Computed values

## B2BrI5 in Pm
HSE06+D3 results
mean atomic volume: 42.7 Å3/atom

## TaMn4Ru in F-43m
BEEF-vdW results
Poisson's ratio from the Hill-averaged bulk and shear moduli: 0.300
longitudinal acoustic velocity (polycrystalline average): 6.249 km s⁻¹
vt (polycrystal): 3.342 km s⁻¹
elastic-constant Debye temperature TD: 479.1 K

## Te4AsP3I4 in P3m1
HSE06+D3 results
mean atomic volume: 29.9 Å3/atom

## Sb4BNAs4 in I-4
hybrid DFT (HSE06) results
remark: without LO-TO splitting
highest-frequency Γ mode without LO–TO splitting: 632 cm⁻¹